sublimation Ga2(C4H7O3)2(Me)4(s) → Ga2(C4H7O3)2(Me)4(g) (C4H7O3 has SMILES COC(=O)C(C)[O-]), crystal of discrete molecules, P21, 2 f.u. per primitive cell / rev-vdW-DF2 (remark: this method missed its lab check on differences between like compounds; this functional's sublimation energies depend on the pseudopotentials) / ΔE_sub (static, no vibrations): 118.8 kJ/mol / subl. enthalpy (298 K): 114.1 kJ/mol / E_coh (relative to isolated molecules at the in-crystal geometry): 126.8 kJ/mol / molecular relaxation energy (gas-phase minimum minus isolated molecule at its crystal geometry): -7.9 kJ/mol
amorphous ZrO2 on amorphous SiO2, interstitial H (charge -1; 3.1 Å into the amorphous ZrO2 from the interface; nearest its centre are H at 0.0 Å, Zr at 2.0 Å and Zr at 2.1 Å) in a stack / PBEsol on HSE06 geometries (remark: atoms' shifts narrowly missed their lab check; one small model of the interface) / initial-state Zr 3d BE with the defect minus that without it, for one atom 3.8 Å from the defect center: -0.20 eV
vacuum-separated HfO2 (100) slab containing 6 cation planes and constructed from the non-centrosymmetric orthorhombic structure (space group Pca2_1), polar axis c, 1×2 cell, bare surfaces, 1 Zr substituting for Hf per 51 Å² cell, dopants in the second cation layer / r2SCAN+rVV10 (remark: not checked against measurements) / mean Zr ECoN: 6.1 / average nearest-neighbor bond length of Zr: 2.119 Å / average Bader charge on the zirconium atoms: 2.67 e / mean change in the vectors of bonds distant from the dopant sites: 0.01 Å
W_Hf paired with an adjacent V_S in unsupported monolayer 1T-HfS2 / rev-vdW-DF2 (remark: such values missed their lab check) / trap level Et − Ev (+1/+2): 0.30 eV / trap depth Ec − Et (+1/+2): 0.93 eV / vacuum-aligned ε(+2/+1): -6.22 eV / trap level Et − Ev (0/+1): 0.85 eV / donor ionization energy (0/+1): 0.37 eV / vacuum-aligned ε(+1/0): -5.67 eV
(0001)-oriented wurtzite Al0.67Sc0.33N between shorted (111)-oriented platinum electrodes, 8 cation planes thick, ordered alloy with zigzag chains of the rarer cation, fcc Pt strained to fit the film, abrupt single-domain model, with Ga in place of all the outermost cations at its top interface, polarized away from the top interface, at the interface that the polarization points toward / r2SCAN+rVV10 (remark: not checked against measurements) / distance between the film's outermost cation plane and the first electrode plane: 2.42 Å / rumpling of the electrode's first atomic plane: 0.07 Å / QTAIM charge per unit area on the closer half of the electrode: -5.39 e/nm² / mean Bader charge q_Bader of the film's outermost N: -2.19 e / maximum height of the film's N atoms above its outermost cation plane: -0.47 Å
AlMo3 [Pm-3n, No. 223], Nb diffusing by the vacancy mechanism, replacing molybdenum, with a molybdenum-site vacancy as its partner / PBEsol on r2SCAN geometries (remark: not checked against measurements) / solute–vacancy binding energy (positive = attractive): 0.15 eV
titanium trialuminide [I4/mmm, No. 139], Nb solute, chemical potentials bounded by the elemental phases or spontaneous vacancy formation, competing compounds not considered / DFT-r2SCAN (remark: this method missed its lab check; this route is in doubt) / equilibrium Ea for Al-vacancy-assisted diffusion from the ground-state site, Ti-rich: 3.19 eV / Al-rich equilibrium activation enthalpy of diffusion via V_Al, with its most stable site as the zero of energy: 6.10 eV
a-In-Zn-O (cation ratio In:Zn = 2:1), O atom (neighbours In at 2.04 Å (which has 5 O), In at 2.15 Å (4 O), In at 2.18 Å (5 O); 3.32 Å from the defect) at an O vacancy holding one H (charge -1; as H on metal; the missing O was bonded to 3 In and 1 Zn; nearest metals In at 1.9 Å, In at 2.1 Å, In at 2.6 Å, Zn at 2.7 Å and In at 2.9 Å) / DFT-r2SCAN (remark: such values missed their lab check; a learned potential made the glass; it may ionize in a larger cell; metals trap two of the electrons, and in HSE06 such forms are almost never as stable as charge +1) / C_Q(¹⁷O): 4.77 MHz / electric field gradient asymmetry parameter: 0.46
H_i near the interface of In0.5Ga0.5As grown pseudomorphically on InP(001), 1.1 Å into InP from interface 1, charge +1 configuration bonded to 1 P, charge -1 configuration bonded to 2 In / DFT-HSE06 (remark: one site in one model) / net spin polarization N↑ − N↓ in charge state 0: 1 μB / distance from the H atom to its nearest bonded neighbor, P, in the 0 charge state: 1.449 Å / IAO partial charge on H (charge state 0): -0.01 e / Hirshfeld spin moment of the In atom carrying the most spin, charge state 0: 0.36 μB
hydroxylated α-cristobalite SiO2(101) (single silanols, 4.9 OH/nm²), reaction O-TaCl2(OH)2* + H2O → O-TaCl(OH)3* + HCl (co-reactant's ligand exchange; following O-H* + TaCl5 → O-TaCl4* + HCl and then O-TaCl4* + H2O → O-TaCl3(OH)* + HCl and then O-TaCl3(OH)* + H2O → O-TaCl2(OH)2* + HCl; the grafted Ta is bonded to one O and one OH of the surface), simulation box cross-sectional area: 1.63 nm2 / HSE06-D3(BJ)//r2SCAN+rVV10 (remark: not checked against measurements) / reactant adsorption energy (negative if bound): -0.81 eV / reaction energy from separated reactants to separated products: 0.56 eV / reaction energy from separated reactants to separated products at the most favorable site found: 0.17 eV / ΔE (separated reactants → adsorbed products, before desorption): 0.00 eV / ΔE_des (gaseous product): 0.56 eV
Ru substituting for W at the (114)[1-10] symmetric tilt grain boundary in C11b WSi2, one solute atom per 0.82 nm² / DFT-r2SCAN (remark: not checked against measurements) / Rice-Wang change in work of separation per solute atom, solute at its most stable site on either fracture surface (negative if embrittling): -0.19 eV / change in work of separation per area, solute in the most favourable surface site on either side of the fracture: -0.04 J/m^2 / surface segregation energy from a substitutional site in bulk WSi2, solute at its most stable site on either fracture surface (negative if bound): -1.55 eV
silicon carbide [P63mc, No. 186], nickel on the silicon sublattice at a threading edge dislocation with b = 1/3⟨11-20⟩, 4H form, slip vector 1/3⟨11-20⟩ on (1-100), line sense along [0001], best core structure found by energy, defect repeat distance along the line 10.1 Å / HSE06 on r2SCAN geometries (remark: not checked against measurements) / thermodynamically stable defect charge state at the core, midgap Fermi level: -1 e / stable q (bulk site, EF − EV = Eg/2): -1 e / ε(0/-1) − E_VBM,bulk at the core: 1.33 eV / ε(+1/0) − E_VBM in the bulk: 0.43 eV / ε(0/-1) − E_VBM in the bulk: 0.82 eV / ε(-1/-2) − E_VBM in the bulk: 2.29 eV